Compound  System  Theory  Remark  Result
clean Mo(110) surface  MoCl5 adsorbed on a full inhibitor layer of hexanethiol (bound by HexSH → C6H13* + S* + ½ H2; 2.6 per nm²), in-plane cell area 1.54 nm², pressure of the gas 10 Pa  transition-state theory on rev-vdW-DF2//r2SCAN+rVV10  not checked against measurements; the adsorbed precursor is ionized, so this holds only at about one per cell; with estimated vibrations  log10 θ_eq of the intact molecule at 400 °C, neglecting reactions -2.0
clean W(110) surface  Hf(NO3)4 adsorbed on a full inhibitor layer of acetic acid (bound by AcOH → C2H3O2* + ½ H2; 7.4 per nm²), less one molecule per cell,, in-plane cell area 1.48 nm², pressure of the gas 10 Pa  transition-state theory on optB88-vdW//r2SCAN+rVV10  not checked against measurements; the adsorbed precursor is ionized, so this holds only at about one per cell; with estimated vibrations  log10 θ_eq of the intact molecule at 250 °C, neglecting reactions -2.5
amorphous HfO2 with 6.7 OH per nm²  H2O adsorbed on a full inhibitor layer of acetylacetone (enol) (bound by Hacac + OH* → C5H7O2* + H2O; 3.3 per nm²), 1.19 nm² cell, gas at 10 Pa  transition-state theory on optB88-vdW//r2SCAN+rVV10  r2SCAN+rVV10 missed its lab check on layers' densities and losses; one patch of a glass that a learned potential made  log10 θ_eq of the intact molecule at 250 °C, neglecting reactions -3.8
amorphous SiO2 with 4.1 OH per nm²  bis(ethylbenzene)molybdenum adsorbed on a full inhibitor layer of trimethoxy(propyl)silane (bound by Si(nPr)(OMe)3 + H* → SiC5H13O2* + CH4O; 2.8 per nm²), less one molecule per cell,, 1.45 nm² cell, gas at 10 Pa  transition-state theory on HSE06-D3(BJ)//r2SCAN+rVV10  not checked against measurements; one patch of a glass that a learned potential made; the slab has a lower form; with estimated vibrations  log10 θ_eq of the intact molecule at 250 °C, neglecting reactions -6.5
a-Si3N4 slab terminated by NH2 (4.3 nm⁻²) and NH (4.3 nm⁻²)  bis(ethylcyclopentadienyl)ruthenium adsorbed on a full inhibitor layer of hexafluoroacetylacetone (enol) (bound by Hhfac + NH2* → C5HO2F6* + NH3; 1.7 per nm²), in-plane cell area 1.16 nm², pressure of the gas 10 Pa  transition-state theory on HSE06-D3(BJ)//r2SCAN+rVV10  not checked against measurements; one patch of a glass that a learned potential made; the slab has a lower form; with estimated vibrations  log10 θ_eq of the intact molecule at 250 °C, neglecting reactions -9.6
clean Ru(0001) surface  RuO4 adsorbed on a full inhibitor layer of pivalic acid (bound by tBuCOOH → C5H9O2* + ½ H2; 3.8 per nm²), in-plane cell area 1.57 nm², pressure of the gas 10 Pa  transition-state theory on r2SCAN+rVV10  not checked against measurements; the inhibitors move aside, over an unknown barrier; with estimated vibrations  log10 θ_eq of the intact molecule at 250 °C, neglecting reactions 0.0
hydroxylated monoclinic ZrO2 (-111) surface with a bridging OH density of 4.5 nm⁻²  MoO2Cl2 adsorbed on a full inhibitor layer of ethanol (bound by EtOH + OH* → C2H5O* + H2O; 4.5 per nm²), less one molecule per cell,, in-plane cell area 1.33 nm², pressure of the gas 10 Pa  transition-state theory on rev-vdW-DF2//r2SCAN+rVV10  not checked against measurements; with estimated vibrations  log10 θ_eq of the intact molecule at 400 °C, neglecting reactions -2.4
TiN (100), bare  RuO4 adsorbed on a full inhibitor layer of CF3COOH (bound by CF3COOH → C2O2F3* + ½ H2; 5.6 per nm²), in-plane cell area 1.78 nm², pressure of the gas 10 Pa  transition-state theory on r2SCAN+rVV10  not checked against measurements; its electronic state is in doubt; with estimated vibrations  log10 θ_eq of the intact molecule at 250 °C, neglecting reactions -9.4
amorphous Al2O3 with 7.2 OH per nm²  isopropoxodimethylaluminium adsorbed on a full inhibitor layer of bis(dimethylamino)dimethylsilane (bound by SiMe2(NMe2)2 + H* → SiC4H12N* + C2H7N; 1.8 per nm²), 1.11 nm² cell, gas at 10 Pa  transition-state theory on HSE06-D3(BJ)//r2SCAN+rVV10  not checked against measurements; one patch of a glass that a learned potential made; the slab has a lower form; with estimated vibrations  log10 θ_eq of the intact molecule at 250 °C, neglecting reactions 0.0
clean Cu(111) surface  tricarbonyl(trimethylenemethane)ruthenium adsorbed on a full inhibitor layer of 1-octanethiol (bound by OctSH → C8H17S* + ½ H2; 6.1 per nm²), in-plane cell area 1.48 nm², pressure of the gas 10 Pa  transition-state theory on r2SCAN+rVV10  not checked against measurements; with estimated vibrations  log10 θ_eq of the intact molecule at 250 °C, neglecting reactions -11.5
clean Pt(111) surface  (1-ethyl-1,4-cyclohexadiene)(ethylbenzene)ruthenium adsorbed, in-plane cell area 1.07 nm², pressure of the gas 10 Pa  transition-state theory on r2SCAN+rVV10  crowded by its periodic images; its electronic state is in doubt; the adsorbed molecule has a nearly broken bond  log10 θ_eq of the intact molecule at 250 °C, neglecting reactions 0.0
Si(100)-2×1:H, with a single H on every dimer atom  RuO4 adsorbed, in-plane cell area 1.18 nm², pressure of the gas 10 Pa  transition-state theory on HSE06-D3(BJ)//r2SCAN+rVV10  not checked against measurements; a lower, reacted state exists; an electron probably moves on adsorption  log10 θ_eq of the intact molecule at 250 °C, neglecting reactions -8.6